DFT results

Within r²SCAN, Al3BAs3P in Cm is found to have a directionally averaged hole effective mass (harmonic mean) of 0.249 mₑ, a shear modulus (VRH average) of 56.26 GPa, a Young's modulus (Voigt–Reuss–Hill average) of 139.4 GPa, a mixing energy relative to Al₃BAs₄ and Al₃BP₄ in the Cm structure of -13.72 meV per atom, a VRH Poisson's ratio of 0.239 and a theoretical Vickers hardness (H_v, empirical model) of 8.495 GPa.
Sn₂RbKSO₂ in C2/m, No. 12 was studied in PBEsol, where its directionally averaged hole effective mass (harmonic mean) equals 0.106 mₑ.
Within PBEsol, Zr4Rh4SbAs3 in P-43m is found to have a directionally averaged hole effective mass (harmonic mean) of 0.384 mₑ, a shear modulus (VRH average) of 64.90 GPa, a Young's modulus (Voigt–Reuss–Hill average) of 171.5 GPa, a maximum zone-centre vibrational frequency of the computational cell of 247.5 1/cm, a mixing energy relative to ZrRhSb and ZrRhAs in the F4̄3m structure of 16.96 meV per atom and a VRH Poisson's ratio of 0.321.
Within N12, Si₃GeS₄Se₄ in P1, No. 1 (remark: doubtful) is found to have a directionally averaged hole effective mass (harmonic mean) of 1.966 mₑ.